{"compound": "[GeF3]⁻ in aqueous solution", "system": "trigonal pyramidal, S = 0", "method": "ωB97M-V/SMD//B3LYP-D4 with no outer waters", "HOMO eigenvalue [eV]": -9.183, "lowest unoccupied molecular orbital (LUMO) energy (state may be diffuse) [eV]": 1.457, "solvation energy from a continuum solvent model [kJ/mol]": -241.1, "molecular dipole moment referenced to the center of mass [D]": 4.05}
{"compound": "O interstitial in amorphous In-Zn-O (In:Zn = 5:1)", "system": "site-averaged", "method": "r²SCAN", "remark": "a learned potential made the glass; not checked against measurements, and a related check on crystals missed; the RPA puts such levels lower in energy", "(0/−2) transition level below the conduction band [eV]": 0.32}
{"compound": "the aqueous reaction H3PO4 + SiF3(OGe(OH)3) → SiF3(OP(O)(OH)2) + Ge(OH)4", "system": "undissociated molecules at 1 mol/L in pure water, no explicit solvent", "method": "ωB97M-V/C-PCM//B3LYP-D4", "remark": "checked against only a few measurements", "Gibbs free energy of reaction at 25 °C [kJ/mol]": 22.2}
{"compound": "a-In–Ga–Zn–O with cation ratio In:Ga:Zn = 5:1:3", "system": "In atom (bonded to 6 O; 3.86 Å from the defect) at interstitial H (charge -1; as H on metal; nearest metals In at 1.8 Å, Zn at 1.9 Å, In at 2.7 Å, Zn at 2.8 Å and Zn at 3.6 Å)", "method": "r²SCAN", "remark": "not checked against measurements; a learned potential made the glass; usually not the lowest form at this charge; without the cell's charged background, about 0.2 eV higher per unit of positive charge; with the core hole its sign may differ", "initial-state ΔBE(In 1s) vs. the In mean in the defect-free film [eV]": 0.25, "In 1s BE shift (initial state only, same atom, defective minus pristine) [eV]": -0.09}
{"compound": "gaseous MoI5", "method": "ωB97M-V//PBE0-D3(BJ)", "multiplicity (2S + 1) of the ground state": 2}
{"compound": "hexagonal close-packed Ti", "system": "substitutional Ag (Ag_Ti)", "method": "r²SCAN", "remark": "the same calculation in PBEsol missed its lab check", "lowest principal elastic dipole moment (positive sign: defect expands the lattice) [eV]": -1.2, "intermediate eigenvalue of the elastic dipole tensor (positive for lattice expansion) [eV]": -1.2, "largest principal value of the elastic dipole tensor (positive for lattice expansion) [eV]": 0.6}
{"compound": "fluorinated α-Al2O3 (0001) surface with an F coverage of 15.3 nm⁻²", "system": "reaction Al(hfac)* + F* + Hhfac(g) → Al(hfac)2* + HF(g) at a top Al atom (originally bonded to 3 O and 3 F), in-plane supercell area: 1.37 nm2", "method": "r2SCAN+rVV10", "remark": "not checked against measurements; a state may be metastable", "ligand-uptake reaction energy [eV]": 0.23}
{"compound": "antipolar Pbca phase of Hf0.5Zr0.5O2 with Gd substituted on 6.25% of the cation sites and 1.56% of the O sites vacant for charge compensation", "system": "Hf15Zr15Gd2O63 SQS supercell, one configuration, matched to the polar phase's (111) plane at -2% biaxial strain, own lowest-energy orientation", "method": "r2SCAN+rVV10", "remark": "not checked against measurements; 4f levels left out", "theoretical energy band gap (counting any defect levels) [eV]": 3.81}